Calculated properties

Calculations on BaSr3S4 in P4/mmm with r2SCAN yield an elastic constant C13 of 18.54 GPa, an elastic constant C33 of 112.8 GPa, an elastic constant C44 of 24.60 GPa, a Poisson's ratio (Hill average) of 0.237, a longitudinal speed of sound in a polycrystal of 4.955 km/s and a transverse speed of sound in a polycrystal of 2.910 km/s.
With PBEsol, we obtain for TiAg2In in P4mm an elastic constant C13 of 101.9 GPa, an elastic constant C33 of 131.5 GPa, an elastic constant C44 of 59.07 GPa, a Drude plasma energy (mean over directions) of 4.346 eV, a Drude plasma energy (in the basal plane) of 4.507 eV and a Drude plasma energy (along c) of 4.005 eV.
Calculations on MoNiCu in I4mm with PBEsol yield an elastic constant C13 of 175.6 GPa, an elastic constant C33 of 290.4 GPa, an elastic constant C44 of 145.6 GPa, a Poisson's ratio (Hill average) of 0.308, a longitudinal speed of sound in a polycrystal of 6.010 km/s and a transverse speed of sound in a polycrystal of 3.163 km/s.
Calculations on LaCoZnGa2 in I-4m2 with HSE06 yield an elastic constant C13 of 54.08 GPa, an elastic constant C33 of 126.2 GPa, an elastic constant C44 of 65.85 GPa, a largest spin moment on one atom of 1.991 μB, a Poisson's ratio (Hill average) of 0.213 and a longitudinal speed of sound in a polycrystal of 4.751 km/s.
Calculations on NaBe4As3 in R-3m with PBEsol yield an elastic constant C13 of 19.26 GPa, an elastic constant C33 of 99.42 GPa, an elastic constant C44 of 27.94 GPa, a Poisson's ratio (Hill average) of 0.222, a longitudinal speed of sound in a polycrystal of 5.591 km/s and a transverse speed of sound in a polycrystal of 3.343 km/s.
Calculations on Mg2HgZn3Te6 in P3m1 with PBEsol yield an elastic constant C13 of 27.71 GPa, an elastic constant C33 of 78.94 GPa, an elastic constant C44 of 13.14 GPa, a Poisson's ratio (Hill average) of 0.331, a longitudinal speed of sound in a polycrystal of 3.446 km/s and a transverse speed of sound in a polycrystal of 1.731 km/s.
With PBEsol, we obtain for GaBF4 in I-42m an elastic constant C13 of 15.51 GPa, an elastic constant C33 of 44.61 GPa, an elastic constant C44 of 1.96 GPa and a Poisson's ratio (Hill average) of 0.404.
With PBEsol, we obtain for Ir2RhNi in I-4m2 an elastic constant C13 of 240.5 GPa, an elastic constant C33 of 518.5 GPa, an elastic constant C44 of 221.7 GPa, a Poisson's ratio (Hill average) of 0.273, a longitudinal speed of sound in a polycrystal of 5.685 km/s and a transverse speed of sound in a polycrystal of 3.176 km/s.
With PBEsol, we obtain for TiSi2C3 in P3m1 an elastic constant C13 of 92.09 GPa, an elastic constant C33 of 422.9 GPa, an elastic constant C44 of 32.22 GPa and a Poisson's ratio (Hill average) of 0.323.
With BEEF-vdW, we obtain for KScS2 in P-3m1 an elastic constant C13 of 19.32 GPa, an elastic constant C33 of 100.8 GPa, an elastic constant C44 of 23.13 GPa, a Poisson's ratio (Hill average) of 0.245, a longitudinal speed of sound in a polycrystal of 5.760 km/s and a transverse speed of sound in a polycrystal of 3.348 km/s.
Calculations on Mg2SnSiAs4 in I-4 with HSE06 yield an elastic constant C13 of 47.97 GPa, an elastic constant C33 of 76.18 GPa, an elastic constant C44 of 39.98 GPa, a Poisson's ratio (Hill average) of 0.292, a longitudinal speed of sound in a polycrystal of 4.911 km/s and a transverse speed of sound in a polycrystal of 2.661 km/s.
Calculations on Pb2MgS3 in P-3m1 with rev-vdW-DF2 yield an elastic constant C13 of 48.14 GPa, an elastic constant C33 of 104.8 GPa, an elastic constant C44 of 45.70 GPa, a Poisson's ratio (Hill average) of 0.282, a longitudinal speed of sound in a polycrystal of 4.109 km/s and a transverse speed of sound in a polycrystal of 2.262 km/s.